Calculated properties

According to r2SCAN meta-GGA, BaCuSi<sub>2</sub>Zn (space group I-4m2, No. 119) has a Ba-5d N(E<sub>F</sub>) per eV per Ba atom of 0.35, a Cu-3d N(E<sub>F</sub>) per eV per Cu atom of 0.13, a Zn-3d N(E<sub>F</sub>) per eV per Zn atom of 0.015 and a Si-3p N(E<sub>F</sub>) per eV per Si atom of 0.41.